non-crystalline InGaZnO4 carrying 6.9 OH per nm² of surface, C atom (in C4H10Al; bonded to 3 H and C; C-C 1.53 Å) of reacted AlEt3 (split into C4H10Al (on O) and C2H5 (on Ga)), adsorbed at a surface density of 0.86 × 10¹⁴ per cm²; HSE06 ΔSCF on r2SCAN+rVV10 geometries (remark: its lab check passed, but had no case like this; one small patch, and a learned potential made the glass; the surface is metastable, as it has a lower form; other products may be lower); core-level C 1s binding energy (from the vacuum level of the adsorbate-free surface, calibrated to one measured line): 289.42 eV
bixbyite indium(III) oxide, V_In-H_i complex, charge -2, C1 symmetry, atom: the defect's H, with 1 O as neighbours; r2SCAN; on-site force constant (stiffest axis, with all other atoms held): 38.2 eV/Å²; on-site force constant (middle axis, with all other atoms held): 3.43 eV/Å²; on-site force constant (softest axis, with all other atoms held): 1.98 eV/Å²; harmonic zero-point energy with H less that with D: 86 meV
adsorbed Ti monomer on fully H-capped Si(111) (one H per topmost Si), not restricted to non-reactive adsorption; HSE06+D3(BJ)//r2SCAN+rVV10 (remark: the same calculation in r2SCAN+rVV10 missed its lab check; it reacts with the surface, and a lower structure may well be missing; the program warned about an electronic state); binding energy against the free atom (positive if bound): 2.36 eV
Ga2O3 in the amorphous phase, Ga atom (bonded to 4 O and 1 H; to 4 O without the defect; 1.86 Å from the defect) at interstitial H (charge -1; as H on metal; nearest metals Ga at 1.5 Å, Ga at 1.9 Å, Ga at 2.9 Å, Ga at 3.2 Å and Ga at 3.3 Å); HSE06 on r2SCAN geometries (remark: such values missed their lab check; a learned potential made the glass; usually not the lowest form at this charge); quadrupole coupling C_Q of ⁷¹Ga: -32.0 MHz